crystal  symmetry  case  functional  remark  result
orthorhombic NiP₂  Pnnm, no. 58  cobalt substitutional on nickel, 1 out of 8  PBEsol+DMFT  -  largest lasting moment of a d shell in the paramagnet 0.036 μB; largest instantaneous moment of a d shell 1.311 μB
CaBi2RuO6  R3  -  PBEsol+DMFT  -  largest lasting moment of a d shell in the paramagnet 1.710 μB; largest instantaneous moment of a d shell 2.050 μB
TaVO5  Pmc21  neutral O vacancy (site 2 of 5), 28-atom cell  PBEsol+DMFT  -  largest lasting moment of a d shell in the paramagnet 0.468 μB; largest instantaneous moment of a d shell 1.542 μB
monoclinic NaCr₃O₈  C2/m, no. 12  phosphorus substitutional on oxygen (site 3 of 3), 1 out of 24  PBEsol+DMFT  -  largest lasting moment of a d shell in the paramagnet 2.862 μB; largest instantaneous moment of a d shell 3.093 μB
cubic MnAuCuAl  F4̄3m, no. 216  -  PBEsol+DMFT  -  largest lasting moment of a d shell in the paramagnet 3.493 μB; largest instantaneous moment of a d shell 3.632 μB
tetragonal TaMnGa₂  P4/mmm, no. 123  -  PBEsol+DMFT  -  largest lasting moment of a d shell in the paramagnet 3.092 μB; largest instantaneous moment of a d shell 3.336 μB
monoclinic Pt₂Co₄NiIr₃Al₁₀  Cm, no. 8  -  PBEsol+DMFT  -  largest lasting moment of a d shell in the paramagnet 0.569 μB; largest instantaneous moment of a d shell 1.402 μB; mass enhancement of the quasiparticles 1.612
hexagonal Y₆FeSb₂  P6̄2m, no. 189  lead substitutional on antimony, 1 out of 6  PBEsol+DMFT  -  largest lasting moment of a d shell in the paramagnet 0.428 μB; largest instantaneous moment of a d shell 1.921 μB
orthorhombic Fe₂Pt₅Ge  Pbam, no. 55  aluminum substitutional on germanium, 1 out of 4  PBEsol+DMFT  -  largest lasting moment of a d shell in the paramagnet 2.818 μB; largest instantaneous moment of a d shell 2.961 μB
trigonal NaSrCuF₆  P312, no. 149  -  PBEsol+DMFT  -  largest lasting moment of a d shell in the paramagnet 1.793 μB; largest instantaneous moment of a d shell 1.841 μB
cubic Zr₃V₃C  Fd3̄m, no. 227  bismuth substitutional on vanadium (site 2 of 2), 1 out of 12  PBEsol+DMFT  -  largest lasting moment of a d shell in the paramagnet 0.571 μB; largest instantaneous moment of a d shell 2.026 μB
rhombohedral CaMnIn₄Se₈  R3m, no. 160  silicon substitutional on indium (6-fold site), 1 out of 8  PBEsol+DMFT  -  largest lasting moment of a d shell in the paramagnet 4.423 μB; largest instantaneous moment of a d shell 4.471 μB
rhombohedral CoPd₃(112̄0) surface  R3̄m, no. 166  film thickness 4.0 Å  PBEsol+DMFT  -  largest lasting moment of a d shell in the paramagnet 1.896 μB; largest instantaneous moment of a d shell 2.037 μB
Mn2Co3Ni3  P4mm  -  PBEsol+DMFT  -  largest lasting moment of a d shell in the paramagnet 3.336 μB; largest instantaneous moment of a d shell 3.546 μB
tetragonal Hf₂Co₆B  P4/mmm, no. 123  zirconium substitutional on hafnium, 1 out of 8  PBEsol+DMFT  -  largest lasting moment of a d shell in the paramagnet 0.321 μB; largest instantaneous moment of a d shell 1.448 μB
cubic CoV  Pm3̄m, no. 221  aluminum substitutional on cobalt, 1 out of 16  PBEsol+DMFT  -  largest lasting moment of a d shell in the paramagnet 0.845 μB; largest instantaneous moment of a d shell 2.008 μB
hexagonal Ni₅Si  P6̄2m, no. 189  silver substitutional on nickel (next to 9 Ni and 3 Si), 1 out of 30  PBEsol+DMFT  -  largest lasting moment of a d shell in the paramagnet 0.164 μB; largest instantaneous moment of a d shell 1.016 μB
tetragonal FePt₃  P4/mmm, no. 123  tungsten substitutional on iron, 1 out of 8  PBEsol+DMFT  -  largest lasting moment of a d shell in the paramagnet 2.968 μB; largest instantaneous moment of a d shell 3.097 μB
monoclinic LiBa₂Fe₂N₃  C2/c, no. 15  oxygen substitutional on nitrogen (6-fold site), 1 out of 12  PBEsol+DMFT  -  largest lasting moment of a d shell in the paramagnet 2.363 μB; largest instantaneous moment of a d shell 2.704 μB
hcp Fe  -  zinc on a lattice site, 1 out of 36  PBEsol+DMFT  -  largest lasting moment of a d shell in the paramagnet 0.461 μB; largest instantaneous moment of a d shell 1.885 μB
rhombohedral CoCu(112̄0) surface  R3̄m, no. 166  film thickness 3.7 Å  PBEsol+DMFT  -  largest lasting moment of a d shell in the paramagnet 1.442 μB; largest instantaneous moment of a d shell 1.809 μB; mass enhancement of the quasiparticles 3.976
cubic Mn₃BeSe₄  P4̄3m, no. 215  -  PBEsol+DMFT  not the ground state  largest lasting moment of a d shell in the paramagnet 4.811 μB; largest instantaneous moment of a d shell 4.831 μB
L12 CrPt₃  Pm3̄m, no. 221  iridium substitutional on chromium, 1 out of 8  PBEsol+DMFT  -  largest lasting moment of a d shell in the paramagnet 3.629 μB; largest instantaneous moment of a d shell 3.845 μB
hexagonal Rh₃Pt(0001) surface  P6₃/mmc, no. 194  film thickness 4.4 Å  PBEsol+DMFT  -  largest lasting moment of a d shell in the paramagnet 0.248 μB; largest instantaneous moment of a d shell 1.346 μB; mass enhancement of the quasiparticles 1.290
tetragonal TaNb₄CN₄  I4mm, no. 107  -  PBEsol+DMFT  -  largest lasting moment of a d shell in the paramagnet 0.092 μB; largest instantaneous moment of a d shell 1.626 μB; mass enhancement of the quasiparticles 1.076
cubic Co₃Al(110) surface  Fm3̄m, no. 225  film thickness 7.9 Å  PBEsol+DMFT  -  largest lasting moment of a d shell in the paramagnet 1.431 μB; largest instantaneous moment of a d shell 1.796 μB; mass enhancement of the quasiparticles 3.370
monoclinic CrCo₂  P2₁/m, no. 11  -  PBEsol+DMFT  -  largest lasting moment of a d shell in the paramagnet 0.212 μB; largest instantaneous moment of a d shell 2.026 μB; mass enhancement of the quasiparticles 1.459
hexagonal YMnC₂  P6₃/mmc, no. 194  chlorine substitutional on carbon, 1 out of 16  PBEsol+DMFT  -  largest lasting moment of a d shell in the paramagnet 2.517 μB; largest instantaneous moment of a d shell 2.951 μB
orthorhombic MgScCrS₄  Imma, no. 74  neutral scandium antisite on the magnesium site, cell size N_atoms = 28  PBEsol+DMFT  -  largest lasting moment of a d shell in the paramagnet 3.441 μB; largest instantaneous moment of a d shell 3.612 μB
L12 FePd₃  -  silver substitutional on palladium, 1 out of 24  PBEsol+DMFT  -  largest lasting moment of a d shell in the paramagnet 2.986 μB; largest instantaneous moment of a d shell 3.095 μB
VB3  C2/m  -  PBEsol+DMFT  -  largest lasting moment of a d shell in the paramagnet 0.061 μB; largest instantaneous moment of a d shell 1.740 μB; mass enhancement of the quasiparticles 1.124
hexagonal PtAu₃  P6̄m2, no. 187  cobalt substitutional on platinum, 1 out of 9  PBEsol+DMFT  -  largest lasting moment of a d shell in the paramagnet 1.810 μB; largest instantaneous moment of a d shell 1.984 μB